First-principles data

Cs₄Sc₆CCl₁₃ [I4₁/amd, tetragonal] by r2SCAN+rVV10 → electrons per atom (filled shells, Cs 5p) 6.0, band centre from the Fermi level (filled shells, Cs 5p) -10.88 eV, electrons per atom (filled shells, Sc 3d) 1.8, band centre from the Fermi level (filled shells, Sc 3d) -2.98 eV, electrons per atom (filled shells, C 2p) 3.4, band centre from the Fermi level (filled shells, C 2p) -3.23 eV
Y₂Sc₂Si₂N [I4/mmm, tetragonal] by DFT-r2SCAN → states at the Fermi level 0.62 per eV per atom
BaTaRuAs₂ [I4̄m2, tetragonal] by DFT-r2SCAN → shear modulus 25.4 GPa, Young's modulus 69.4 GPa, Poisson ratio 0.37, density 8.44 g/cm³, hydrostatic bulk modulus 86.3 GPa, universal anisotropy index 0.34
C18H12FNO3 [P-1] by r2SCAN+rVV10 → electrons per atom (filled shells, C 2p) 2.6, band centre from the valence band top (filled shells, C 2p) -5.47 eV, electrons per atom (filled shells, H 1s) 0.7, band centre from the valence band top (filled shells, H 1s) -6.14 eV, electrons per atom (filled shells, O 2p) 4.4, band centre from the valence band top (filled shells, O 2p) -4.29 eV